First-principles data

CoPS [Pmn21] was studied in r2SCAN shifted to the HSE06 gap, where its theoretical onset above band gap equals 0.72 eV, its onset of direct absorption at 10 per μm equals 2.30 eV, its direct absorption at 589 nm equals 5.3 per μm and its efficiency of an ideal solar cell 0.5 μm thick by direct absorption equals 13.4 %. C6H2CaO4S [Pbcm] was studied in r2SCAN+rVV10, where its mean Bader charge (Ca) equals 1.68 e, its mean Bader charge (H) equals 0.10 e, its mean Bader charge (C) equals 0.50 e, its mean Bader charge (O) equals -1.31 e and its mean Bader charge (S) equals 0.36 e. Sc5Al [Cmmm] was studied in r2SCAN, where its mean Bader charge (Sc) equals 0.57 e and its mean Bader charge (Al) equals -2.37 e. Within r2SCAN+rVV10, La3YBi5 [P63/mcm] is found to have a states at Fermi level with spin-orbit coupling of 0.34 per eV per atom.